First-principles data

With GGA-PBEsol, we obtain for fcc NpH2(1 1 1) surface (thickness t = 14.8 Å) (remark: not the ground state) a work function of 3.3 eV.
Calculations on a C-on-As substitution (C_As) (site 1 of 3) in Al7P4As3 [Cm, monoclinic] (site fraction 1/6) with LDA yield a computed widest gap in the density of states around EF of 1.208 eV and a computed HOMO-LUMO gap of 0.000 eV.